Ir3Sc2Y [P4/mmm], (110) surface, 4.6-Å-thick slab
functional: r2SCAN
remark: doubtful
D(E) averaged from about 0.2 eV below to about 0.2 eV above EF: 0.349 states/eV per atom

Ni3Ti3Ge2Si [P-62m], (10-10) surface, 10.7-Å-thick slab
functional: LDA
D(E) averaged from about 0.2 eV below to about 0.2 eV above EF: 0.877 states/eV per atom

CrB-type MnB
functional: LDA
D(E) averaged from about 0.2 eV below to about 0.2 eV above EF: 0.452 states/eV per atom
avg. Fermi velocity vF: 3.107 10⁵ m/s
spin polarisation of the electronic states near the Fermi level: 7.99 %
highest spin moment of any atom: 1.994 Bohr magnetons

Mo3N2 [R-3c]
functional: PBEsol
D(E) averaged from about 0.2 eV below to about 0.2 eV above EF: 0.553 states/eV per atom
G_VRH: 158.9 GPa
polycrystalline Young's modulus (Hill): 412.4 GPa
C11: 561.5 GPa
C12: 204.1 GPa
C13: 249.0 GPa

Cr5V [Cmmm], (010) surface, 12.0-Å-thick slab
functional: r2SCAN
D(E) averaged from about 0.2 eV below to about 0.2 eV above EF: 0.709 states/eV per atom

Zr2Mn2CGe2 [I4/mmm], (100) surface, 7.6-Å-thick slab
functional: r2SCAN
D(E) averaged from about 0.2 eV below to about 0.2 eV above EF: 0.533 states/eV per atom
spin polarisation of the electronic states near the Fermi level: -13.22 %
highest spin moment of any atom: 3.773 Bohr magnetons

Pd3V2 [Cmcm], (001) surface, 4.3-Å-thick slab
functional: PBEsol
D(E) averaged from about 0.2 eV below to about 0.2 eV above EF: 1.279 states/eV per atom

Al3ZnCo2 [P4/mmm], (101) surface, 8.2-Å-thick slab
functional: r2SCAN
D(E) averaged from about 0.2 eV below to about 0.2 eV above EF: 0.351 states/eV per atom
spin polarisation of the electronic states near the Fermi level: 32.04 %
highest spin moment of any atom: 1.370 Bohr magnetons

Mg2RuGa [P63/mmc], (10-10) surface, 14.9 Å film
functional: r2SCAN+SOC
D(E) averaged from about 0.2 eV below to about 0.2 eV above EF: 0.555 states/eV per atom

Ni3Pd2Co2 [Imm2]
functional: r2SCAN
D(E) averaged from about 0.2 eV below to about 0.2 eV above EF: 0.883 states/eV per atom
spin polarisation of the electronic states near the Fermi level: -70.74 %
highest spin moment of any atom: 2.138 Bohr magnetons

AuPdZr4 [P4/mmm], (110) surface, 9.3-Å-thick slab
functional: HSE06
D(E) averaged from about 0.2 eV below to about 0.2 eV above EF: 0.810 states/eV per atom

BiGaSr [Pnma], (110) surface, 8.4-Å-thick slab
functional: PBEsol
D(E) averaged from about 0.2 eV below to about 0.2 eV above EF: 0.233 states/eV per atom